Computed values

With HSE06-D3(BJ)//r2SCAN+rVV10 with a ωB97M-V cluster correction, we obtain for the etch step (*Ge)2(*GeF)SiF + HF(g) → (*Ge)(*GeF)SiF2 + *GeH (HF breaking the Si-Ge back bond) on Si0.5Ge0.5(100)-(2×1), with one F on each dimer atom (at the Si that starts bonded to F at 1.59, Ge at 2.38, Ge at 2.38 and Ge at 2.46 Å, whose 2.38 Å bond breaks, 1.22 nm² cell) (remark: not checked against measurements; one random arrangement of the alloy) an E_ads of the reactant (negative if bound) of -0.52 eV and a reaction energy from separated reactants to product of -0.73 eV. Calculations on the etch step (*Si)2(*SiH)SiH + H2O(g) → (*Si)2(*SiH)Si(OH) + H2(g) (H2O replacing H) on Si(100)-(2×1):H with one H on each dimer atom (1.18 nm² slab cell) with r2SCAN+rVV10 (remark: not checked against measurements) yield a reactant adsorption energy before reaction (negative means binding) of -0.25 eV, a ΔE (separated reactants → separated products) of -0.60 eV, an energy of the adsorbed products relative to the separated reactants, before desorption of -0.65 eV and a product desorption energy of 0.05 eV. With HSE06-D3(BJ)//r2SCAN+rVV10 with a CCSD(T) cluster correction, we obtain for the etch step (*O)SiF3 + H2(g) → *OH + SiHF3(g) (H2 breaking the last Si-O back bond; once the site has reacted with 2 HF) on hydroxylated α-cristobalite SiO₂(101) (4.9 OH/nm², single silanols) (A_cell = 1.63 nm²) (remark: not checked against measurements) an E_ads of the reactant (negative if bound) of -0.08 eV, a ΔE_rxn with reactants and products at infinite separation of 1.24 eV, a reaction energy ΔE_r (free reactants to adsorbed products, desorption excluded) of 1.00 eV and a desorption energy of the gas-phase product of 0.23 eV. With HSE06-D3(BJ)//r2SCAN+rVV10, we obtain for the reaction N-SiH2(NEt2)* + H → N-SiH2* + HNEt2 (ligand's removal by a hydrogen atom; following N-H* + SiH2(NEt2)2 → N-SiH2(NEt2)* + HNEt2; the grafted Si is bonded to one NH of the surface) on β-Si3N4(0001) with 6.0 NH2 and 6.0 NH per nm² (1.50 nm² cell) (remark: not checked against measurements) a reactant adsorption energy (negative if bound) of 0.00 eV and an energy of the separated products relative to the separated reactants of -0.07 eV. Calculations on the reaction SiH2Cl2(g) → SiHCl2* + H* (dissociative adsorption) at the two atoms of one dimer (bare Ge and bare Ge) on clean Ge(001)-(2×1) under −1.5% biaxial strain (in-plane supercell area 2.48 nm²) with rev-vdW-DF2//r2SCAN+rVV10 (remark: not checked against measurements) yield a reactant adsorption energy (negative if bound) of -0.38 eV and a reaction energy relative to the separated reactants of -1.31 eV. Calculations on the ligand transfer F* + SiCl2(CH3)2 → Cl* + SiFCl(CH3)2, which hands Cl to a top Al atom (originally bonded to 5 F) on α-AlF3(01-12) at its fivefold site (1.92 nm² cell) with ωB97M-V//r2SCAN+rVV10 (remark: not checked against measurements) yield a reactant adsorption energy before reaction (negative means binding) of -1.00 eV and an energy of the adsorbed products relative to the separated reactants, before desorption of -1.21 eV. With HSE06-D3(BJ)//r2SCAN+rVV10, we obtain for the ligand transfer F* + HI → I* + HF, which hands I to a top Zr atom (originally bonded to 5 F and 3 O) on fluorinated m-ZrO₂(-111), F areal density 18.0 × 10¹⁴ cm⁻² (1.33 nm² slab cell) (remark: not checked against measurements; the starting site has a lower form; the surface is metastable, as it has a lower form) a reactant adsorption energy before reaction (negative means binding) of -0.48 eV, a ΔE (separated reactants → separated products) of 0.33 eV, an energy of the adsorbed products relative to the separated reactants, before desorption of 0.03 eV and a product desorption energy of 0.30 eV. With rev-vdW-DF2//r2SCAN+rVV10, we obtain for the reaction SiHCl3(g) → SiHCl2* + Cl* (dissociative adsorption; SiHCl2 goes to the As atom and Cl to the Si atom) at the two atoms of one dimer (bare Si and bare As) on Si(001)-(2×1):H surface, apart from the reacting sites (in-plane supercell area 2.36 nm²) (remark: not checked against measurements) a reactant adsorption energy (negative if bound) of -0.33 eV and a reaction energy relative to the separated reactants of -0.39 eV. Calculations on the ligand transfer F* + Hacac → acac* + HF, which hands acac to a top Al atom (originally bonded to 3 O and 3 F) on (0001) surface of fluorinated α-Al₂O₃, 15.3 F atoms/nm² (1.37 nm² slab cell) with RPBE//r2SCAN+rVV10 (remark: not checked against measurements) yield a reactant adsorption energy before reaction (negative means binding) of 0.29 eV and a reaction energy from the separated reactants to the separated products, in the surface's lowest form found of 2.43 eV. Calculations on the reaction SiH4(g) → SiH3* + H* (dissociative adsorption; SiH3 goes to the Sn atom and H to the Ge atom) at the two atoms of one dimer (bare Ge and bare Sn) on clean Ge(001)-2×1 (2.56 nm² cell) with RPBE//r2SCAN+rVV10 (remark: not checked against measurements) yield a reactant adsorption energy (negative if bound) of 0.09 eV and a product energy referenced to the separated reactants, at the energetically preferred site found of -0.56 eV. Calculations on the ligand transfer O* + SO2Cl2 → O-SO2Cl* + Cl*, which hands Cl to a top Hf atom (originally bonded to 5 O) on uncovered amorphous HfO₂ surface (1.19 nm² slab cell) with RPBE//r2SCAN+rVV10 (remark: not checked against measurements; one patch of a glass that a learned potential made) yield a reactant adsorption energy before reaction (negative means binding) of 0.16 eV, a reaction energy from the separated reactants to the product of -1.38 eV and an energy change of reaction from isolated reactants to product, best site found of -2.19 eV. Calculations on the etch step *Ga + *NH2 + HF(g) → *Ga-F + NH3(g) (HF turning NH2 into NH3; once the site has reacted with 1 HF) on GaN(10-10) with coadsorbed OH (one on each surface Ga) and H (one on each surface N) (A_cell = 0.99 nm²) with HSE06-D3(BJ)//r2SCAN+rVV10 (remark: not checked against measurements) yield an E_ads of the reactant (negative if bound) of -0.70 eV, a ΔE_rxn with reactants and products at infinite separation of 0.09 eV, a reaction energy E_rxn (separated reactants to separated products, best of the sites sampled) of -0.39 eV and a reaction energy ΔE_r (free reactants to adsorbed products, desorption excluded) of -0.49 eV. Calculations on the reaction Al(CH3)3(g) → Al(CH3)2* + CH3* (dissociative adsorption; Al(CH3)2 goes to the C atom and CH3 to the Si atom) at two bonded surface atoms (bare Si and bare C) on 4H-SiC(11-20) with all other sites capped by H (in-plane supercell area 1.07 nm²) with ωB97M-V//r2SCAN+rVV10 (remark: not checked against measurements) yield a reactant adsorption energy (negative if bound) of -0.96 eV and a reaction energy relative to the separated reactants of -3.46 eV.